{"compound": "cubic MgAl2O4(100) on a cubic Pt(100) substrate", "method": "r2SCAN+rVV10", "remark": "this method missed its lab check", "bulk static dielectric constant of the film material along the film normal": 7.88, "bulk ε∞,zz of the film material (z along the film normal)": 2.94}
{"compound": "PbSnO3/Sr0.5Pb0.5SnO3 heterostructure on PbSnO3(001)", "method": "a dielectric-dependent hybrid + SOC", "valence band offset ΔEv (positive if lower in Sr0.5Pb0.5SnO3) [eV]": 0.147, "theoretical band gap of PbSnO3 [eV]": 3.003, "theoretical band gap of Sr0.5Pb0.5SnO3 [eV]": 3.263}
{"compound": "W(111) [Im-3m]/rhombohedral ZnTiO3(0001)", "method": "r2SCAN+rVV10 with HSE06 band edges", "remark": "this method failed a lab check: a barrier's change between two metals on one substrate", "electron Schottky barrier [eV]": 1.07, "hole Schottky barrier [eV]": 3.69}
{"compound": "BP(110)/MoN interface", "method": "r2SCAN with HSE06 band edges", "remark": "this method failed a lab check: a barrier's change between two contacts on one III–V crystal; this method failed a lab check: a barrier's change between two nitrides or other such compounds on Si or Ge", "electron Schottky barrier [eV]": 1.18, "hole Schottky barrier [eV]": 0.76}
{"compound": "cubic NdCd(110)/rhombohedral BaTiO3(11-20)", "method": "r2SCAN+rVV10 with HSE06 band edges", "remark": "this method failed a lab check: a barrier's change between two metals on one substrate; 4f levels left out", "electron Schottky barrier [eV]": 0.21, "hole Schottky barrier [eV]": 3.45}
{"compound": "tetragonal InGaP2(001) [zincblende (100)] on a tetragonal ZnGeAs2(100) substrate, fit 3", "method": "r2SCAN+rVV10", "closest atomic contact across the interface [Å]": 2.32}
{"compound": "NbTc gate on a-Al2O3", "method": "r2SCAN", "remark": "a learned potential made the glass", "Φm,vac (separated metal slab) [eV]": 3.914, "unrelaxed interfacial separation energy per unit area [J m-2]": 2.706}
{"compound": "MoSi2N4/PtTeS heterobilayer", "method": "r2SCAN+rVV10 with HSE06 band edges", "conduction band offset ΔEc (positive if lower in PtTeS) [eV]": 1.652}
{"compound": "GaN(000-1)/VNi2Ga interface", "method": "r2SCAN with HSE06 band edges", "remark": "this method failed its lab check", "electron Schottky barrier [eV]": 0.86, "hole Schottky barrier [eV]": 2.29}
{"compound": "cubic Cr3Si(100) on a cubic ZnSe2(100) substrate", "method": "r2SCAN+rVV10", "remark": "this method failed a lab check: work of separation", "interface separation energy [J m-2]": 3.22}
{"compound": "Cmcm SrSn(010) on R-3m Ba3Nb2O8(0001)", "method": "r2SCAN+rVV10", "minimum distance across the interface d_min [Å]": 2.51}
{"compound": "Co3Mo gate on a-SiO2", "method": "r2SCAN", "remark": "a learned potential made the glass", "effective work function [eV]": 4.151, "Φm,vac (separated metal slab) [eV]": 4.316, "unrelaxed interfacial separation energy per unit area [J m-2]": 1.060}
{"compound": "P-6m2 MoP(10-11) on P-1 Fe3Al2Si3(001)", "method": "r2SCAN+rVV10", "remark": "this method failed a lab check: work of separation", "interface separation energy [J m-2]": 3.48}
{"compound": "B-type pentoxide-structured Ta2O5(100)/CoAl(110) interface", "method": "r2SCAN+rVV10 with HSE06 band edges", "electron Schottky barrier [eV]": 1.00}
{"compound": "R-3m Sb(0001) on Fm-3m Co(111)", "method": "r2SCAN+rVV10", "interface separation energy [J m-2]": 1.66, "minimum distance across the interface d_min [Å]": 2.63, "contact potential difference Φ(Sb) − Φ(Co) [eV]": -1.02}
{"compound": "In0.9375Al0.0625P/In0.4375Al0.125Ga0.4375As on InP(001)", "method": "HSE06 + SOC", "conduction band offset ΔEc (positive if lower in In0.9375Al0.0625P) [eV]": -0.227, "valence band offset ΔEv (positive if lower in In0.4375Al0.125Ga0.4375As) [eV]": -0.419, "theoretical band gap of In0.9375Al0.0625P [eV]": 1.483, "theoretical band gap of In0.4375Al0.125Ga0.4375As [eV]": 0.837}
{"compound": "orthorhombic Nb5B6(010) on a tetragonal MgGeP2(110) substrate", "method": "r2SCAN+rVV10", "minimum distance across the interface d_min [Å]": 2.11, "potential step due to the interface dipole [eV]": -0.77}
{"compound": "TiGe2(010)/Ge(001) interface with interstitial O", "system": "1.24×10¹⁴ per cm²", "method": "r2SCAN", "remark": "another sort of site lies lower; the Fermi level reaches a band edge; an idealized interface; this method failed its lab check", "Schottky barrier height change for electrons relative to the clean interface [eV]": 0.07}
{"compound": "hexagonal BeO(10-10) on a tetragonal TiAl(001) substrate", "method": "r2SCAN+rVV10", "remark": "this method missed its lab check", "out-of-plane static dielectric constant of the film": 6.70}
{"compound": "P4/nmm TaMoN(001) on I-42d CuInTe2(001)", "method": "r2SCAN+rVV10 with HSE06 band edges", "remark": "this method failed a lab check: a barrier's change between two metals on one substrate", "electron Schottky barrier [eV]": 0.80, "hole Schottky barrier [eV]": 0.03}
{"compound": "cubic ScAl3(100) on an orthorhombic NiGe(001) substrate", "method": "r2SCAN+rVV10", "interface separation energy [J m-2]": 2.54, "minimum distance across the interface d_min [Å]": 2.42, "contact potential difference Φ(ScAl3) − Φ(NiGe) [eV]": -0.91}
{"compound": "cubic GaAs(110) on a tetragonal HfSiO4(101) substrate", "method": "r2SCAN+rVV10", "interface separation energy [J m-2]": 0.53, "minimum distance across the interface d_min [Å]": 1.98, "potential step due to the interface dipole [eV]": 0.44}
{"compound": "GaN(10-10)/Pd interface", "method": "r2SCAN", "interface energy E_int [J m-2]": 0.96}
{"compound": "monolayer MoSi2N4 contacted by Hf(0001)", "method": "r2SCAN+rVV10", "unrelaxed separation energy per unit area [J m-2]": 0.407, "work function Φ of the contact [eV]": 4.468, "shift of the vacuum level caused by the 2D overlayer [eV]": -0.898}